Calculated properties

Calculations on NbS [P3m1] with SCAN+rVV10 yield a density of states within about 0.4 eV of the Fermi level of 0.577 states/eV per atom.
With r²SCAN, we obtain for a (100)-oriented MgK₂GeS₄ surface [C2] (thickness t = 7.1 Å) a theoretical band gap of 3.24 eV.
With rMS-RPBEl, we obtain for lithium indium tungstate (LiInW₂O₈) [C2/c] a theoretical widest gap near the Fermi level of 3.447 eV and a theoretical gap between filled and empty levels of 3.447 eV.
Calculations on an Ag_Pd center (site 1 of 3) in ordered LaPd₂As₁.₅P₀.₅ [P4̄m2] (substituted fraction x = 1/16) with GGA-PBEsol yield a substitution energy of 0.96 eV.
With LDA, we obtain for a (100)-oriented surface of hafnium germanate (HfGeO₄) [P4̄2₁m] (thickness t = 4.6 Å) an electron affinity of 5.18 eV.
With r2SCAN+rVV10, we obtain for a neutral Cu vacancy in FeB-type YCu [Pnma] (32-atom cell, Cu-rich) a formation energy of 1.04 eV.
Calculations on chalcopyrite silver aluminum disulfide [I4̄2d] with r²SCAN yield a lattice constant a of 5.724 Å and a lattice constant c of 10.34 Å. When it is measured, a = 5.707, c = 10.28 Å (chalcopyrite, 298 K).
Calculations on a Nb_Sc center in IrRuZrSc [F4̄3m] (substituted fraction x = 1/8) with BLYP (remark: doubtful: it includes the strain energy of another functional's geometry) yield a substitution energy of 1.87 eV.
With GGA-PBEsol, we obtain for the (11-20) surface of CdHgZn3Te5 [R3m] (6.6 Å film) an electron affinity of 3.75 eV.
Calculations on a neutral Y interstitial in YPt3P [Pm] (30-atom cell, from the pure elements) with GAM (remark: doubtful: it includes the strain energy of another functional's geometry) yield a formation energy of 2.25 eV.
With r2SCAN+rVV10, we obtain for a (0001)-oriented Mo₃CsS₃ surface [P6₃/m] (thickness t = 4.4 Å) a theoretical smallest direct gap of 0.303 eV.
Calculations on a Zn_Mg center in hexagonal magnesium diboride (substituted fraction x = 1/24) with HSE (remark: doubtful: it includes the strain energy of another functional's geometry) yield a substitution energy of 1.18 eV.